r²SCAN run on SmNiRuGe2 in I-4m2, no. 119, at 3 gigapascals finished: mean density of states in a window of roughly ±0.2 eV centred on EF = 1.190 states/eV per atom, spin polarization near the Fermi level = 65.50 %, maximum site-projected spin moment = 5.522 μB